Relaxed structures from a DFT study of Ga on Si's site near the interface of Si3N4 on the polar faces of Al0.25Ga0.75N

They can include metastable forms and reference structures, such as a clean host or a free molecule. Learned potentials proposed many of the starting structures, and made any amorphous part.

A periodic cell (Al20Ga56H21N146Si49, net moment 1 μB), relaxed in r2SCAN:
292
Lattice="11.4786 0 0 -0.4415 11.4701 0 -0.3003 -0.2072 23.7841" pbc="T T T"
H 7.24 10.324 0.024
N 10.192 1.207 0.476
N 0.038 6.635 0.543
N 9.168 4.412 0.683
N 6.984 1.986 0.779
N 3.825 2.723 0.836
N 0.744 3.526 0.84
N 6.084 5.033 0.768
N 2.119 8.903 0.831
N 10.556 9.685 0.812
N 4.294 11.09 0.784
N 1.629 0.422 0.937
N 3.096 5.811 0.941
N 8.296 7.374 0.917
N 5.237 8.049 0.904
N 7.458 10.429 1.005
Ga 8.735 2.502 1.239
Ga 10.133 7.862 1.325
Al 9.242 10.972 1.303
Ga 6.528 0.286 1.423
Ga 3.35 0.902 1.435
Al 0.399 1.683 1.351
Ga 5.682 3.194 1.393
Ga 10.945 4.876 1.399
Ga 7.829 5.576 1.444
Al 4.758 6.275 1.444
Ga 1.786 7.055 1.369
Al 0.833 10.192 1.401
Ga 2.572 4.104 1.453
Ga 6.98 8.636 1.537
Ga 3.894 9.336 1.488
N 8.784 2.516 3.246
N 9.221 10.938 3.222
N 0.352 1.756 3.265
N 10.959 4.847 3.309
N 10.096 7.843 3.284
N 0.854 10.077 3.313
N 6.52 0.209 3.368
N 3.482 0.957 3.379
N 5.655 3.323 3.351
N 2.57 4.059 3.398
N 7.819 5.548 3.365
N 4.819 6.331 3.365
N 1.73 7.114 3.364
N 6.941 8.614 3.445
N 3.89 9.322 3.412
Ga 1.677 0.445 3.912
Ga 10.091 1.242 3.931
Ga 6.991 2.016 3.924
Ga 9.196 4.287 3.945
Al 3.036 5.83 3.915
Ga 10.54 9.65 3.919
Ga 3.896 2.756 3.981
Ga 0.8 3.518 3.958
Al 6.081 5.058 3.966
Ga -0.038 6.611 3.983
Ga 8.326 7.344 3.969
Al 5.209 8.08 4.005
Al 2.13 8.858 3.986
Ga 7.449 10.436 3.959
Ga 4.335 11.146 4.025
N 2.993 5.841 5.839
N 1.687 0.457 5.884
N 10.092 1.224 5.883
N 6.981 1.956 5.892
N 3.889 2.748 5.922
N 0.772 3.54 5.911
N 9.247 4.297 5.894
N 6.101 5.04 5.851
N -0.035 6.556 5.934
N 8.33 7.358 5.905
N 5.183 8.129 5.883
N 2.156 8.851 5.886
N 10.529 9.648 5.87
N 7.415 10.455 5.91
N 4.361 11.128 5.975
Al 6.539 0.212 6.519
Ga 0.379 1.734 6.548
Ga 8.755 2.493 6.5
Ga 5.663 3.255 6.524
Ga 2.565 4.049 6.515
Al 10.98 4.797 6.508
Ga 7.868 5.555 6.488
Ga 4.767 6.317 6.504
Al 1.718 7.093 6.48
Ga 10.108 7.87 6.522
Ga 6.969 8.643 6.491
Al 3.884 9.365 6.512
Ga 0.825 10.142 6.538
Ga 9.205 10.913 6.529
Ga 3.446 0.962 6.555
N 6.526 0.214 8.421
N 8.751 2.49 8.441
N 10.994 4.779 8.401
N 7.824 5.547 8.425
N 1.729 7.09 8.369
N 6.935 8.623 8.434
N 3.91 9.328 8.399
N 3.414 0.997 8.518
N 0.412 1.693 8.517
N 5.625 3.277 8.481
N 2.61 4.001 8.477
N 4.822 6.309 8.459
N 10.103 7.901 8.466
N 0.839 10.184 8.511
N 9.206 10.908 8.478
Ga 9.202 4.298 9.004
Al 6.098 5.026 9.032
Ga -0.034 6.589 9.002
Ga 8.304 7.361 9
Al 5.208 8.086 9.01
Ga 10.083 1.227 9.098
Ga 6.974 1.992 9.083
Al 3.894 2.749 9.098
Ga 0.843 3.506 9.122
Ga 3.022 5.808 9.084
Ga 2.146 8.852 9.104
Ga 7.418 10.409 9.065
Ga 4.301 11.13 9.056
Al 1.71 0.445 9.159
Ga 10.552 9.688 9.172
N 9.207 4.291 10.923
N 6.118 4.993 10.923
N 0 6.618 10.922
N 8.329 7.386 10.914
N 5.183 8.081 10.887
N 10.067 1.281 11.042
N 3.9 2.754 10.999
N 2.974 5.831 11.035
N 7.418 10.419 11.017
N 4.251 11.042 10.996
N 1.673 0.438 11.079
N 7.034 1.976 11.055
N 0.826 3.48 11.123
N 2.163 8.798 11.075
N 10.546 9.743 11.197
Ga 10.975 4.85 11.501
Ga 7.864 5.601 11.515
Ga 10.11 7.875 11.54
Ga 6.949 8.61 11.544
Ga 6.451 0.163 11.584
Al 0.349 1.693 11.646
Al 8.786 2.563 11.564
Ga 5.666 3.223 11.624
Ga 4.792 6.275 11.554
Al 3.912 9.261 11.595
Ga 3.459 0.956 11.707
Al 1.678 7.057 11.671
Ga 9.115 11.014 11.74
Ga 2.61 4.049 11.78
Ga 0.928 10.108 11.864
H 0.23 1.503 13.226
H 3.636 1.103 13.279
N 6.067 0.023 13.417
N 8.961 2.907 13.375
N 10.822 5.162 13.438
N 8.083 5.705 13.402
N 10.107 7.748 13.42
N 6.831 8.465 13.415
N 5.041 6.13 13.458
N 1.439 7.11 13.557
N 4.001 8.705 13.556
N 5.577 3.15 13.731
N 2.961 4.297 13.663
N 9.012 -0.036 13.798
H 0.001 4.475 13.845
N 1.516 9.807 13.822
H 6.554 3.394 13.935
Si 9.173 4.529 13.905
H 4.214 9.646 13.932
Ga 8.338 7.503 14.031
Si 5.452 7.682 14.043
Si -0.15 6.774 14.136
Si 4.569 4.675 14.218
H 0.462 2.633 14.32
Si 2.367 8.345 14.328
H 9.303 10.937 14.355
Si 5.629 1.351 14.466
Si 6.933 11.136 14.464
Si 8.842 1.686 14.559
N 0.558 3.384 15.016
N 7.268 1.368 15.138
Si 2.175 3.912 15.129
Si 0.881 10.606 15.123
N 1.518 0.81 15.38
N 9.207 4.333 15.58
N 10.662 10.648 15.563
N 3.366 2.752 15.711
N 4.656 0.485 15.778
N 10.09 1.837 15.769
N 5.692 7.682 15.759
N 8.499 7.995 15.833
N 6.566 10.201 15.819
N -0.379 6.793 15.881
Si 10.61 3.459 16.03
N 4.709 4.851 15.95
N 2.802 8.056 16.019
Si 3.018 1.188 16.142
Si -0.108 0.812 16.151
H 9.058 5.147 16.163
N 1.947 5.262 16.256
Si 7.033 8.625 16.342
Si 4.538 3.358 16.844
Si 9.823 7.619 16.79
Si 4.373 7.947 16.756
N 1.292 10.043 16.763
Si 5.261 10.886 16.798
H 6.43 2.083 16.942
Si 0.496 5.751 17.025
Si 3.444 5.412 17.061
Si -0.354 10.214 17.185
N 4.235 9.594 17.399
N 11.062 4.211 17.474
Si 2.507 9.177 17.468
N 5.697 2.384 17.591
H 6.821 6.072 17.697
N 2.594 1.366 17.791
N -0.143 0.334 17.882
N 10.356 8.923 17.852
N 9.414 6.447 17.965
N 4.056 6.718 17.963
N 6.851 0.143 18.058
N 3.492 4.018 18.058
N 7.041 8.793 18.05
H 2.042 0.628 18.201
H 8.731 2.146 18.52
N 0.614 6.74 18.462
Si 7.934 6.015 18.658
Si 2.67 2.745 18.796
Si 7.361 10.376 18.767
Si 10.051 3.896 18.916
Si 5.911 1.295 19.027
N 9.63 2.215 18.991
N 8.348 4.444 19.202
N 2.096 8.861 19.207
Si 10.353 0.696 19.291
Si 10.572 6.52 19.25
N 8.977 10.679 19.381
Si 10.12 9.309 19.536
Si 6.492 8.141 19.602
Si 4.272 6.293 19.688
N 4.975 -0.052 19.827
N 1.297 3.036 19.827
Si 1.608 7.275 19.809
N 10.926 4.978 19.945
N 3.811 2.315 19.982
N 5.422 4.919 20.027
N 2.568 5.867 20.144
N 7.497 6.877 20.116
N 6.396 2.495 20.244
N 9.905 7.779 20.2
N 4.885 7.936 20.152
N 6.634 9.77 20.207
Si 7.104 4.064 20.3
N 2.138 0.33 20.368
Si 1.124 4.66 20.477
N -0.029 9.898 20.509
Si 1.714 10.075 20.456
Si 4.89 3.386 20.619
Si 3.769 0.756 20.658
Si 4.778 9.751 20.679
Si 1.123 1.607 20.912
N 10.982 0.95 21.006
H -0.384 10.716 21.018
Si 8.692 7.384 21.34
N 0.71 7.372 21.43
H 0.175 8.241 21.395
N 3.132 9.889 21.549
Si 7.257 10.106 21.798
N 8.361 0.296 22.026
N 7.342 4.337 22.041
N 0.773 4.835 22.191
N 9.544 6.036 22.227
N 8.204 8.757 22.197
N 4.065 0.956 22.338
N 4.499 3.662 22.273
N 5.524 10.161 22.287
H 7.558 0.843 22.361
Si 9.802 1.268 22.38
N 1.662 2.305 22.399
N 10.101 3.046 22.384
H 5.465 6.155 22.401
Si -0.165 6.247 22.508
Si 8.952 4.414 22.694
Si 5.758 4.764 22.799
Si 4.041 10.842 22.822
Si 3.415 2.426 22.901
Si 0.364 3.357 22.901
H 1.897 8.674 23.594
H 10.199 9.451 23.571
H 7.938 7.328 23.691
H 4.966 7.9 23.667

A periodic cell (Al20Ga56H21N146Si49, charge +1), relaxed in r2SCAN:
292
Lattice="11.4786 0 0 -0.4415 11.4701 0 -0.3003 -0.2072 23.7841" pbc="T T T"
H 7.236 10.321 0.024
N 10.192 1.206 0.473
N 0.037 6.635 0.541
N 9.167 4.411 0.681
N 6.982 1.985 0.773
N 3.825 2.723 0.835
N 0.743 3.526 0.838
N 6.082 5.032 0.766
N 2.119 8.903 0.829
N 10.555 9.684 0.809
N 4.293 11.091 0.783
N 1.629 0.424 0.943
N 8.295 7.373 0.916
N 5.235 8.048 0.901
N 3.091 5.809 0.953
N 7.457 10.428 1.003
Ga 8.732 2.502 1.243
Ga 10.129 7.863 1.327
Al 9.24 10.97 1.304
Ga 6.53 0.285 1.427
Ga 3.355 0.902 1.441
Al 0.392 1.686 1.355
Ga 5.684 3.193 1.398
Ga 10.942 4.875 1.402
Ga 7.829 5.576 1.446
Al 4.765 6.277 1.446
Ga 1.777 7.061 1.375
Al 0.83 10.188 1.403
Ga 2.567 4.093 1.458
Ga 6.979 8.636 1.54
Ga 3.895 9.336 1.49
N 8.783 2.515 3.245
N 9.22 10.937 3.221
N 0.352 1.754 3.264
N 10.958 4.845 3.309
N 10.096 7.842 3.283
N 0.854 10.079 3.311
N 6.519 0.209 3.368
N 3.48 0.957 3.38
N 5.655 3.321 3.351
N 2.569 4.06 3.398
N 7.817 5.547 3.364
N 4.814 6.329 3.363
N 1.73 7.112 3.362
N 6.94 8.612 3.445
N 3.889 9.322 3.412
Ga 1.675 0.445 3.92
Ga 10.089 1.24 3.933
Ga 6.99 2.014 3.929
Ga 9.194 4.285 3.947
Al 3.035 5.83 3.925
Ga 10.539 9.649 3.921
Ga 3.896 2.755 3.985
Ga 0.797 3.517 3.962
Al 6.08 5.056 3.969
Ga -0.041 6.609 3.986
Ga 8.325 7.343 3.971
Al 5.208 8.08 4.007
Al 2.13 8.859 3.988
Ga 7.448 10.434 3.962
Ga 4.336 11.144 4.028
N 2.991 5.839 5.843
N 1.686 0.456 5.887
N 10.091 1.224 5.883
N 6.98 1.955 5.894
N 3.887 2.748 5.924
N 0.771 3.539 5.912
N 9.246 4.296 5.895
N 6.099 5.04 5.852
N -0.036 6.555 5.934
N 8.329 7.356 5.904
N 5.182 8.127 5.884
N 2.155 8.848 5.886
N 10.529 9.647 5.87
N 7.414 10.453 5.911
N 4.359 11.127 5.976
Al 6.538 0.21 6.521
Ga 8.755 2.493 6.502
Ga 5.662 3.254 6.526
Ga 2.563 4.048 6.52
Al 10.978 4.796 6.511
Ga 7.868 5.555 6.49
Ga 4.766 6.317 6.507
Al 1.716 7.092 6.484
Ga 10.106 7.869 6.523
Ga 6.97 8.639 6.494
Al 3.883 9.363 6.514
Ga 0.824 10.14 6.54
Ga 9.204 10.912 6.528
Ga 3.445 0.96 6.558
Ga 0.377 1.733 6.551
N 6.525 0.211 8.423
N 8.751 2.489 8.442
N 10.991 4.779 8.404
N 7.822 5.547 8.427
N 1.726 7.088 8.373
N 6.936 8.619 8.437
N 3.909 9.326 8.402
N 3.413 0.995 8.521
N 0.412 1.693 8.521
N 5.623 3.274 8.483
N 2.607 4 8.482
N 4.819 6.308 8.463
N 10.101 7.899 8.465
N 0.839 10.183 8.511
N 9.206 10.907 8.477
Ga 9.199 4.298 9.007
Al 6.097 5.025 9.03
Ga -0.039 6.59 9.008
Ga 8.306 7.357 9.009
Al 5.209 8.085 9.009
Ga 10.083 1.225 9.099
Ga 6.975 1.989 9.079
Al 3.893 2.747 9.096
Ga 0.837 3.507 9.124
Ga 3.019 5.808 9.082
Ga 2.144 8.85 9.103
Ga 7.42 10.405 9.062
Ga 4.3 11.127 9.055
Al 1.709 0.444 9.16
Ga 10.55 9.685 9.168
N 9.201 4.288 10.926
N 6.113 4.991 10.922
N -0.004 6.619 10.927
N 8.333 7.38 10.925
N 5.182 8.077 10.89
N 10.068 1.279 11.044
N 3.899 2.751 11.005
N 2.973 5.828 11.042
N 7.421 10.414 11.017
N 4.251 11.039 10.998
N 1.675 0.439 11.085
N 7.034 1.973 11.055
N 0.823 3.483 11.132
N 2.161 8.794 11.076
N 10.547 9.746 11.183
Ga 10.964 4.855 11.508
Ga 7.859 5.596 11.53
Ga 4.793 6.273 11.542
Ga 6.953 8.605 11.541
Ga 6.455 0.158 11.575
Al 0.347 1.694 11.649
Al 8.787 2.56 11.565
Ga 5.67 3.221 11.608
Ga 10.111 7.881 11.57
Al 3.909 9.258 11.59
Ga 3.461 0.949 11.707
Al 1.671 7.055 11.669
Ga 9.121 11.008 11.733
Ga 2.61 4.044 11.76
Ga 0.92 10.104 11.853
H 0.234 1.517 13.232
H 3.659 1.107 13.281
N 6.083 0.015 13.411
N 8.959 2.903 13.377
N 10.787 5.181 13.44
N 8.012 5.673 13.421
N 10.125 7.819 13.443
N 6.835 8.444 13.415
N 5.023 6.127 13.46
N 1.442 7.088 13.563
N 3.998 8.698 13.558
N 5.589 3.143 13.743
N 2.987 4.29 13.681
N 9.021 -0.041 13.797
H -0.035 4.497 13.847
N 1.516 9.795 13.823
H 6.571 3.386 13.927
Si 9.138 4.532 13.904
H 4.206 9.639 13.934
Ga 8.364 7.475 14.013
Si 5.449 7.685 14.045
Si -0.181 6.805 14.124
Si 4.609 4.662 14.232
H 0.46 2.657 14.308
Si 2.364 8.335 14.324
H 9.314 10.927 14.348
Si 5.651 1.344 14.451
Si 6.948 11.131 14.46
Si 8.851 1.681 14.554
N 0.552 3.405 15.012
N 7.277 1.358 15.143
Si 2.154 3.944 15.148
Si 0.875 10.598 15.118
N 1.521 0.806 15.371
N 9.196 4.335 15.584
N 10.659 10.654 15.564
N 3.339 2.781 15.727
N 4.659 0.502 15.765
N 10.095 1.843 15.769
N 5.687 7.676 15.761
N 8.493 7.975 15.829
N 6.563 10.192 15.81
N -0.378 6.799 15.883
Si 10.6 3.469 16.028
N 4.728 4.851 15.96
N 2.803 8.052 16.023
Si -0.107 0.815 16.148
Si 3.021 1.187 16.121
H 9.038 5.15 16.162
N 1.953 5.28 16.271
Si 7.037 8.612 16.337
Si 4.555 3.365 16.849
Si 9.819 7.619 16.786
Si 4.375 7.95 16.759
N 1.287 10.042 16.76
Si 5.263 10.891 16.786
H 6.44 2.082 16.941
Si 0.486 5.764 17.024
Si 3.454 5.421 17.069
Si -0.358 10.216 17.183
N 4.226 9.603 17.384
N 11.064 4.216 17.473
Si 2.499 9.178 17.468
N 5.698 2.374 17.585
H 6.824 6.07 17.697
N 2.597 1.369 17.775
N -0.134 0.339 17.882
N 10.352 8.925 17.851
N 9.418 6.45 17.972
N 4.064 6.723 17.968
N 7.036 8.792 18.046
N 6.842 0.137 18.051
H 1.986 0.653 18.144
N 3.497 4.016 18.053
H 8.733 2.15 18.521
N 0.613 6.744 18.467
Si 7.937 6.014 18.656
Si 2.673 2.738 18.795
Si 7.361 10.374 18.763
Si 10.053 3.898 18.912
Si 5.904 1.29 19.029
N 9.634 2.218 18.988
N 8.355 4.445 19.204
N 2.099 8.861 19.204
Si 10.355 0.7 19.289
Si 10.573 6.526 19.256
N 8.976 10.684 19.374
Si 10.118 9.316 19.532
Si 6.496 8.144 19.601
Si 4.278 6.297 19.694
N 4.978 -0.059 19.826
N 1.31 3.037 19.829
Si 1.611 7.276 19.811
N 10.938 4.981 19.942
N 3.833 2.304 19.959
N 5.424 4.917 20.017
N 2.573 5.868 20.141
N 7.501 6.879 20.116
N 6.403 2.494 20.236
N 9.902 7.785 20.205
N 4.889 7.938 20.154
N 6.638 9.772 20.206
Si 7.113 4.061 20.301
N 2.14 0.333 20.354
Si 1.135 4.661 20.48
N -0.028 9.898 20.506
Si 1.714 10.077 20.451
Si 4.895 3.384 20.616
Si 3.771 0.75 20.655
Si 4.78 9.749 20.682
Si 1.122 1.604 20.911
N 10.983 0.949 21.004
H -0.385 10.713 21.021
Si 8.691 7.384 21.347
N 0.705 7.371 21.423
H 0.179 8.246 21.396
N 3.13 9.892 21.545
Si 7.257 10.109 21.799
N 8.36 0.298 22.024
N 7.342 4.336 22.038
N 0.778 4.834 22.191
N 9.546 6.032 22.221
N 8.2 8.757 22.198
N 4.065 0.956 22.332
N 4.496 3.66 22.266
N 5.523 10.161 22.285
H 7.56 0.84 22.374
Si 9.801 1.267 22.383
N 1.661 2.301 22.398
N 10.103 3.046 22.379
H 5.461 6.149 22.393
Si -0.165 6.245 22.511
Si 8.952 4.41 22.695
Si 5.758 4.761 22.8
Si 4.041 10.844 22.823
Si 3.416 2.424 22.902
Si 0.362 3.355 22.9
H 1.897 8.673 23.592
H 10.199 9.451 23.569
H 7.932 7.327 23.69
H 4.967 7.902 23.664

A periodic cell (Al20Ga56H21N146Si49, net moment 1 μB), relaxed in r2SCAN:
292
Lattice="11.4786 0 0 -0.4415 11.4701 0 -0.3003 -0.2072 23.7841" pbc="T T T"
H 7.23 10.323 0.026
N 10.195 1.204 0.474
N 0.044 6.631 0.539
N 9.172 4.409 0.681
N 6.985 1.984 0.779
N 3.828 2.721 0.83
N 0.749 3.523 0.834
N 6.087 5.031 0.765
N 2.121 8.901 0.832
N 10.557 9.682 0.812
N 4.295 11.089 0.782
N 1.63 0.42 0.936
N 3.099 5.809 0.939
N 8.299 7.372 0.917
N 5.239 8.046 0.904
N 7.458 10.426 1.005
Ga 8.737 2.5 1.238
Al 0.4 1.681 1.35
Ga 10.136 7.857 1.324
Al 9.242 10.969 1.302
Ga 6.528 0.284 1.426
Ga 3.351 0.901 1.433
Ga 5.684 3.193 1.393
Ga 10.95 4.872 1.396
Ga 7.832 5.573 1.442
Al 4.76 6.273 1.445
Ga 1.79 7.052 1.37
Al 0.834 10.19 1.403
Ga 2.575 4.102 1.451
Ga 6.982 8.633 1.539
Ga 3.896 9.335 1.489
N 8.783 2.516 3.245
N 9.219 10.937 3.222
N 0.351 1.756 3.263
N 10.959 4.845 3.307
N 10.096 7.84 3.284
N 0.854 10.076 3.314
N 6.518 0.209 3.369
N 3.482 0.957 3.378
N 5.654 3.324 3.351
N 2.569 4.058 3.397
N 7.818 5.548 3.364
N 4.818 6.33 3.367
N 1.729 7.112 3.366
N 6.94 8.613 3.446
N 3.89 9.321 3.413
Ga 1.675 0.445 3.912
Ga 10.09 1.242 3.93
Ga 6.99 2.017 3.924
Ga 9.195 4.287 3.946
Al 3.035 5.829 3.918
Ga 10.539 9.648 3.919
Ga 3.894 2.756 3.982
Ga 0.799 3.518 3.959
Al 6.08 5.058 3.97
Ga -0.04 6.609 3.986
Ga 8.325 7.343 3.971
Al 5.208 8.08 4.009
Al 2.129 8.856 3.988
Ga 7.447 10.435 3.961
Ga 4.333 11.145 4.026
N 2.989 5.841 5.844
N 1.682 0.458 5.883
N 10.088 1.227 5.88
N 6.977 1.958 5.892
N 3.884 2.749 5.923
N 0.767 3.542 5.913
N 9.242 4.299 5.895
N 6.098 5.043 5.855
N -0.04 6.556 5.937
N 8.326 7.358 5.907
N 5.182 8.13 5.889
N 2.155 8.848 5.889
N 10.525 9.646 5.87
N 7.411 10.454 5.913
N 4.356 11.128 5.977
Al 6.534 0.214 6.518
Ga 0.373 1.736 6.549
Ga 8.752 2.496 6.502
Ga 5.658 3.257 6.526
Ga 2.56 4.048 6.519
Al 10.973 4.798 6.515
Ga 7.866 5.557 6.497
Ga 4.763 6.319 6.51
Al 1.713 7.092 6.485
Ga 10.102 7.869 6.529
Ga 6.968 8.641 6.5
Al 3.881 9.366 6.518
Ga 0.821 10.141 6.536
Ga 9.203 10.916 6.525
Ga 3.442 0.962 6.556
N 6.519 0.22 8.419
N 8.745 2.494 8.441
N 10.982 4.781 8.408
N 7.817 5.553 8.435
N 1.719 7.088 8.376
N 6.934 8.623 8.448
N 3.907 9.328 8.409
N 3.408 0.996 8.518
N 0.404 1.697 8.518
N 5.616 3.282 8.481
N 2.601 4.001 8.483
N 4.813 6.317 8.469
N 10.092 7.9 8.472
N 0.834 10.182 8.504
N 9.203 10.913 8.47
Ga 9.191 4.298 9.021
Al 6.09 5.03 9.039
Ga -0.047 6.591 9.019
Ga 8.304 7.358 9.028
Al 5.206 8.091 9.017
Ga 10.075 1.229 9.103
Ga 6.968 2.001 9.082
Al 3.888 2.748 9.098
Ga 0.829 3.509 9.128
Ga 3.013 5.808 9.085
Ga 2.136 8.852 9.104
Ga 7.418 10.421 9.054
Ga 4.297 11.135 9.06
Al 1.7 0.443 9.155
Ga 10.545 9.69 9.173
N 9.186 4.289 10.937
N 6.099 5.004 10.922
N -0.014 6.621 10.934
N 5.191 8.095 10.912
N 10.058 1.284 11.045
N 7.021 1.991 11.049
N 3.89 2.748 11.001
N 2.968 5.828 11.046
N 8.321 7.39 10.956
N 7.417 10.439 11.005
N 4.254 11.05 11.004
N 1.659 0.432 11.065
N 0.813 3.485 11.135
N 2.159 8.793 11.077
N 10.54 9.752 11.17
Ga 10.947 4.856 11.53
Ga 4.787 6.281 11.548
Ga 6.964 8.636 11.499
Ga 6.45 0.199 11.57
Al 0.339 1.69 11.647
Al 8.777 2.56 11.592
Ga 5.656 3.236 11.643
Ga 7.844 5.593 11.562
Ga 10.117 7.896 11.603
Al 3.899 9.276 11.592
Ga 3.436 0.948 11.714
Ga 2.607 4.035 11.745
Al 1.663 7.052 11.675
Ga 9.126 11.016 11.754
Ga 0.908 10.103 11.857
H 0.245 1.493 13.226
H 3.541 1.036 13.272
N 6.186 -0.016 13.431
N 8.934 2.861 13.398
N 10.746 5.184 13.445
N 7.964 5.678 13.445
N 5.02 6.203 13.462
N 10.157 7.89 13.467
N 6.853 8.691 13.474
N 1.449 7.061 13.566
N 3.994 8.741 13.567
N 5.583 3.192 13.685
N 3.007 4.297 13.69
N 1.513 9.779 13.819
N 8.492 11.306 13.791
H 6.566 3.397 13.908
H -0.081 4.503 13.862
Si 9.074 4.513 13.915
Ga 8.43 7.441 14.024
H 4.134 9.689 13.953
Si -0.199 6.816 14.117
Si 5.426 7.737 14.07
Si 6.923 10.432 14.131
Si 4.664 4.698 14.224
H 0.463 2.655 14.288
Si 2.352 8.319 14.332
H 9.262 10.874 14.347
Si 5.831 1.249 14.557
Si 8.73 1.621 14.604
N 0.549 3.399 14.995
Si 0.879 10.588 15.114
Si 2.142 3.949 15.157
N 7.238 1.641 15.335
N 1.532 0.795 15.361
N 9.195 4.336 15.59
N 10.669 10.639 15.563
N 4.681 0.47 15.747
N 10.087 1.813 15.739
N 3.34 2.788 15.703
N 5.701 7.671 15.764
N 8.495 7.962 15.835
N 6.579 10.162 15.781
N -0.375 6.795 15.882
Si 10.582 3.444 16.005
N 4.746 4.854 15.955
N 2.813 8.044 16.019
Si -0.113 0.804 16.13
Si 3.046 1.174 16.088
H 9.066 5.153 16.169
N 1.956 5.279 16.265
Si 7.049 8.595 16.377
Si 4.583 3.363 16.841
Si 9.833 7.614 16.789
Si 4.379 7.948 16.762
N 1.302 10.035 16.756
Si 5.305 10.882 16.76
H 6.447 2.098 16.911
Si 0.483 5.75 17.019
Si 3.462 5.416 17.061
Si -0.344 10.211 17.181
N 4.253 9.596 17.381
N 11.064 4.197 17.453
Si 2.522 9.183 17.465
N 5.697 2.359 17.587
N 2.625 1.368 17.749
H 6.828 6.074 17.705
N -0.121 0.333 17.876
N 10.363 8.921 17.85
N 6.867 0.118 18.044
N 3.504 4.005 18.03
N 9.422 6.446 17.972
N 4.076 6.714 17.964
H 1.967 0.673 18.082
N 7.058 8.779 18.069
H 8.78 2.127 18.422
N 0.617 6.732 18.461
Si 7.944 6.009 18.662
Si 2.684 2.732 18.781
Si 7.376 10.368 18.773
Si 10.058 3.887 18.897
Si 5.929 1.279 19.009
N 9.633 2.205 18.974
N 8.357 4.437 19.197
N 2.11 8.855 19.2
Si 10.364 0.693 19.281
Si 10.579 6.513 19.255
N 8.99 10.674 19.379
Si 10.132 9.304 19.534
Si 6.505 8.133 19.62
Si 4.286 6.288 19.692
N 4.989 -0.058 19.822
N 1.31 3.028 19.807
Si 1.618 7.268 19.8
N 10.933 4.964 19.935
N 3.819 2.311 19.971
N 5.43 4.908 20.016
N 2.579 5.857 20.13
N 7.507 6.866 20.126
N 6.406 2.481 20.234
N 9.915 7.776 20.204
N 4.895 7.93 20.158
N 6.645 9.766 20.213
N 2.15 0.329 20.345
Si 7.119 4.046 20.294
Si 1.726 10.073 20.445
Si 1.13 4.65 20.465
N -0.015 9.893 20.505
Si 3.779 0.751 20.647
Si 4.902 3.375 20.611
Si 4.788 9.752 20.679
Si 1.133 1.602 20.898
N 10.991 0.951 20.996
H -0.371 10.712 21.013
Si 8.704 7.379 21.344
N 0.723 7.364 21.424
H 0.192 8.235 21.391
N 3.139 9.889 21.543
Si 7.266 10.102 21.804
N 8.37 0.291 22.024
N 7.35 4.326 22.036
N 0.782 4.827 22.181
N 9.554 6.028 22.224
N 8.212 8.751 22.201
N 4.07 0.953 22.328
N 4.508 3.655 22.266
N 5.53 10.159 22.288
H 7.567 0.84 22.355
Si 9.81 1.265 22.375
N 1.668 2.3 22.387
N 10.107 3.041 22.38
H 5.475 6.147 22.392
Si -0.153 6.24 22.504
Si 8.958 4.408 22.691
Si 5.766 4.756 22.795
Si 4.045 10.841 22.819
Si 3.421 2.422 22.894
Si 0.371 3.351 22.894
H 1.898 8.672 23.595
H 10.201 9.448 23.572
H 7.938 7.328 23.69
H 4.968 7.898 23.667
